Simulation summary

Task: estimate the GGA-PBEsol result for a v_Sr[0] center in AtPSr2 (space group R-3m) (28-atom supercell, elemental reference states).
Answer: formation energy 4.82 eV

Q: What does GW (G0W0@HSE06) give for a 2D sheet of AlAsSSi (space group P3m1) (1-layer slab)?
A: The computed band gap is 3.25 eV.

Q: What does r²SCAN+SOC give for the (10-11) surface of As2Na2Th (space group P-3m1) (d_slab = 13.7 Å)?
A: The electron affinity is 4.20 eV.

Q: What does HSE give for an Au_Cu center in CuIn5 (space group I4/mcm) (1 of 4 replaced)?
A: The density of states within about 0.4 eV of the Fermi level is 0.326 states/eV per atom.

Task: estimate the HSE result for the (010) surface of ScAlO3 (space group P21/m) (8.1 Å film).
Answer: mean distance to the nearest neighbour 1.819 Å, distance between the film's outermost nuclei 6.623 Å and shortest distance between two atoms 1.683 Å

Q: What does HSEsol give for Hf3ZrBi2P2 (space group P3m1)?
A: The density of states within about 0.2 eV of the Fermi level is 0.215 states/eV per atom.

Q: What does r²SCAN give for a neutral Te vacancy (site 3 of 5) in a sheet of Bi2Sb2STe5 (20-atom cell) (remark: doubtful)?
A: The electron affinity is 4.43 eV.

Task: estimate the HSE result for the (100) surface of Ga2PdSrZn (space group I-4m2) (d_slab = 4.4 Å).
Answer: density of states within about 0.2 eV of the Fermi level 0.475 states/eV per atom

Task: estimate the rMGGAC result for the (001) surface of SnV (space group I4/mmm) (d_slab = 7.4 Å).
Answer: work function 4.25 eV

Task: estimate the SCAN result for NSc6Sn2 (space group Fm-3m) (remark: doubtful: it includes the strain energy of another functional's geometry).
Answer: formation energy -0.93 eV/atom

Q: What does PET-OMat-S (machine-learned potential) give for Sr4Ag (space group I4/m)?
A: The shear modulus (Hill average) is 6.31 GPa, the Young's modulus (Hill average) is 16.59 GPa, the elastic constant C11 is 21.73 GPa, the elastic constant C12 is 13.72 GPa, the elastic constant C13 is 7.57 GPa and the elastic constant C33 is 33.44 GPa.

Task: estimate the r²SCAN result for AgAu4Ni (space group P4/mmm).
Answer: formation energy 0.01 eV/atom